First-principles data

[r²SCAN on r²SCAN+rVV10 geometries] InGaZnO4 (amorphous), reaction Ga-O + NH3 → Ga-NH2 + H-O of one molecule with one Ga-O bond, at one typical 1.84 Å bond of the attacked GaO4 unit, leaving O shared by 2 Ga and 1 Zn, its other bonds at 111° and 113° to this one (remark: barely checked against measurements; a learned potential made the glass; other bonds change too; probably about 0.2 eV too low, to judge by coupled cluster on molecules; the search is unsure in glasses with a metal; includes the molecule's move from another atom, where it may react more easily; the attacked bond doesn't fully break): activation energy relative to the molecule's lowest-energy state next to the bond = 1.53 eV
[ωB97X-D3(BJ)] RhCl2I···HI precursor complex on the gas-phase protolysis pathway to RhClI2 + HCl, multiplicity = 3: H-Cl internuclear distance for the bond formed in going from reactants to products = 3.02 angstrom, H–Cl Mayer BO (bond made in the reaction) = 0.00
[harmonic transition-state theory on RPBE//rev-vdW-DF2] the reaction Ir(CH2CH)(C2H4)(acac)* → Ir(C2H4)(acac)* + CH2CH* on Ir(100), acac: acetylacetonate: 200 °C forward rate constant, log10(k/s⁻¹) = 5.0, 300 °C forward rate constant, log10(k/s⁻¹) = 6.5, 400 °C forward rate constant, log10(k/s⁻¹) = 7.6, log10 of the backward rate constant in site⁻¹ s⁻¹ at 300 °C and unit coverages = 2.1
[r²SCAN+rVV10] W(CO)6 adsorbed on bare Cu(100), coverage 0.99 per nm², intact (remark: at best metastable, as a reacted form is lower in r2SCAN+rVV10): Bader charge on the adsorbate (net, positive for electron loss) = -0.09 e, Φ(with adsorbate) − Φ(without adsorbate) = -0.29 eV